Simulation summary

We ran PW91 on wurtzite gallium nitride (P6_3mc) and found that its shear modulus (Hill average) is 99.51 GPa, its Young's modulus (Hill average) is 253.2 GPa, its elastic constant C11 is 330.6 GPa, its elastic constant C12 is 130.2 GPa, its elastic constant C13 is 96.96 GPa and its elastic constant C33 is 357.9 GPa. Measurements on it find a shear modulus of 121 GPa (hexagonal, Voigt average of measured single-crystal stiffnesses), a Young's modulus of 295 GPa (nanoindentation), a C11 of 390 GPa (wurtzite, single crystal, bulk), a C12 of 145 GPa (298 K), a C13 of 106 GPa (wurtzite, single crystal, bulk) and a C33 of 379 GPa (wurtzite).
We ran GGA-PBE on rhombohedral ordered Sn0.3Ge0.7 (R3m) ((0001) biaxial strain, ε = +2.25%) and found that its volume is 28.6 Å³ per atom.
We ran GGA-PBE on HfZrN2 (P4/mmm) and found that its elastic constant C13 is 107.3 GPa, its elastic constant C33 is 558.3 GPa, its elastic constant C44 is 118.9 GPa, its Poisson's ratio (Hill average) is 0.251, its longitudinal speed of sound in a polycrystal is 6.711 km/s and its transverse speed of sound in a polycrystal is 3.871 km/s.
We ran SCAN on hexagonal Mg14AlCd (P-6m2) (remark: doubtful: it includes the strain energy of another functional's geometry) and found that its energy of formation is -0.03 eV per atom.
When Ti4CN3 (Cmmm) (+1% biaxial strain in the (001) plane) is calculated with r2SCAN meta-GGA, the lattice constant a is 6.094 Å, the lattice constant b is 8.611 Å, the lattice constant c is 2.994 Å, the density is 5.190 g/cm³, the mean distance to the nearest neighbour is 2.130 Å and the shortest distance from Ti to its first shell of neighbours is 2.123 Å.
We ran PET-OMat-S (machine-learned potential) on orthorhombic Co9Rh (Amm2) and found that its volume is 11.2 Å³ per atom.
We ran GGA-PBE on tetragonal Y9Co2As4 (P4/mbm) and found that its net moment is 0.00 μB per atom.
We ran GGA-PBEsol on tetragonal ordered In0.5Sc0.5N (P-4m2) and found that its calculated smallest direct gap is 1.929 eV.